First-principles data

Calculations on the gas-phase dissociative electron attachment e⁻ + InHEt2 → InHEt + C2H5⁻ with CCSD(T)//ωB97X-D3(BJ) (remark: not checked against measurements) yield a reaction threshold energy from thermochemistry at 0 K of 2.72 eV.

With PBE0-D3(BJ)//ωB97X-D3(BJ), we obtain for the gas-phase dissociative ionization e⁻ + MoCp(CO) → Mo(CO)⁺ + Cp + 2 e⁻ (remark: not checked against measurements; a ground state's spin is unsure) a reaction threshold energy from thermochemistry at 0 K of 10.44 eV.